Computed values

- cubic WFeGe (F-43m): r²SCAN + SOC energy separation of the spin-split valence bands 12 meV, linear spin-splitting coefficient for holes 0.22 eV Å, conduction-band spin splitting 0.00 meV, spin-splitting strength α in the conduction band 0.17 eV Å
- orthorhombic Pb6Sb6S17 (P2_12_12): r²SCAN + SOC energy separation of the spin-split valence bands 0.00 meV, linear spin-splitting coefficient for holes 0.05 eV Å, conduction-band spin splitting 0.00 meV
- tetragonal Fr5HF4 (I4/m): r²SCAN + SOC energy separation of the spin-split valence bands 0.00 meV, linear spin-splitting coefficient for holes 0.00 eV Å, conduction-band spin splitting 0.00 meV, spin-splitting strength α in the conduction band 0.00 eV Å
- triclinic C14H11NO3S (P-1): r²SCAN + SOC energy separation of the spin-split valence bands 0.00 meV, linear spin-splitting coefficient for holes 0.00 eV Å, conduction-band spin splitting 0.00 meV, spin-splitting strength α in the conduction band 0.00 eV Å
- cubic Ba2CaCrO6 (Fm-3m): r²SCAN + SOC energy separation of the spin-split valence bands 0.00 meV, linear spin-splitting coefficient for holes 0.00 eV Å, conduction-band spin splitting 0.00 meV, spin-splitting strength α in the conduction band 0.00 eV Å
- monoclinic FrSeO2F (P2_1/m): r²SCAN + SOC energy separation of the spin-split valence bands 0.00 meV, linear spin-splitting coefficient for holes 0.00 eV Å, conduction-band spin splitting 0.00 meV, spin-splitting strength α in the conduction band 0.00 eV Å
- monoclinic Ca3Ge2P4 (P2_1/c): r²SCAN + SOC energy separation of the spin-split valence bands 0.00 meV, linear spin-splitting coefficient for holes 0.00 eV Å, conduction-band spin splitting 0.00 meV, spin-splitting strength α in the conduction band 0.00 eV Å
- Rb2USi4O12 (P-1): r²SCAN + SOC energy separation of the spin-split valence bands 0.00 meV, linear spin-splitting coefficient for holes 0.00 eV Å, conduction-band spin splitting 0.00 meV, spin-splitting strength α in the conduction band 0.00 eV Å
- monoclinic MgPTe3 (C2/m): r²SCAN + SOC energy separation of the spin-split valence bands 0.00 meV, linear spin-splitting coefficient for holes 0.00 eV Å, conduction-band spin splitting 0.00 meV, spin-splitting strength α in the conduction band 0.00 eV Å
- trigonal BaCaAg2As2 (P-3m1): r²SCAN + SOC energy separation of the spin-split valence bands 0.00 meV, linear spin-splitting coefficient for holes 0.00 eV Å, conduction-band spin splitting 0.00 meV, spin-splitting strength α in the conduction band 0.00 eV Å
- C2H10N12O (P-1): r²SCAN + SOC energy separation of the spin-split valence bands 0.00 meV, linear spin-splitting coefficient for holes 0.00 eV Å, conduction-band spin splitting 0.00 meV, spin-splitting strength α in the conduction band 0.00 eV Å
- triclinic C18H19NO2 (P-1): r²SCAN + SOC energy separation of the spin-split valence bands 0.00 meV, linear spin-splitting coefficient for holes 0.00 eV Å, conduction-band spin splitting 0.00 meV, spin-splitting strength α in the conduction band 0.00 eV Å
- Li2YBiS4 (P2/m): r²SCAN + SOC energy separation of the spin-split valence bands 0.00 meV, linear spin-splitting coefficient for holes 0.00 eV Å, conduction-band spin splitting 0.00 meV, spin-splitting strength α in the conduction band 0.00 eV Å
- orthorhombic Li4Br3Cl (Pmn2_1): r²SCAN + SOC energy separation of the spin-split valence bands 0.00 meV, conduction-band spin splitting 0.00 meV
- monoclinic C10H4Cl2N4S4 (P2_1/c): r²SCAN + SOC energy separation of the spin-split valence bands 0.00 meV, linear spin-splitting coefficient for holes 0.00 eV Å, conduction-band spin splitting 0.00 meV, spin-splitting strength α in the conduction band 0.00 eV Å
- monoclinic Ti3O3N2 (Cm): r²SCAN + SOC energy separation of the spin-split valence bands 0.00 meV, conduction-band spin splitting 1 meV